Simulation summary

MgZn3Se4 (space group P-43m), W on Zn's site, an ordered alloy | DD-RSH-CAM | d_min(W–Se), q = -1: 2.53 Å | off-center displacement of W (charge state -1): 0.44 Å